Simulation summary

Compound; Case; Method; Remark; Formation energy per atom with respect to bulk metal [eV]; Cohesive energy per atom of the adsorbed cluster, including its bonding to the surface, vs. free atoms (positive = bound) [eV]; Binding energy relative to separate adsorbed clusters of 3 and 2 atoms (positive if bound) [eV]
adsorbed Al5 cluster on an α-cristobalite SiO2(101) slab with areal densities of 2.4 nm⁻² for OSi(CH3)3 and 2.4 nm⁻² for OH; lowest-energy isomer identified, without surface reaction; DFT (PBEsol); "the same calculation in r2SCAN+rVV10 missed its lab check; may include a change of the surface itself; an atom lies within the surface; rests on an intact structure that is metastable against reacting with the surface"; 1.76; 2.05; 3.10